Calculated properties

r²SCAN+rVV10 gives Sr3MgO [Pm-3m] a work of adhesion to Mg(0001) (r2SCAN+rVV10) of 1.03 J/m2 and a Wad/W_coh with Mg(0001) (r²SCAN+rVV10) of 0.725. r²SCAN+rVV10 predicts that NaPd4Cd8 [I4/mmm] has a work of adhesion to Mg(0001) (r2SCAN+rVV10) of 1.91 J/m2 and a Wad/W_coh with Mg(0001) (r²SCAN+rVV10) of 1.35.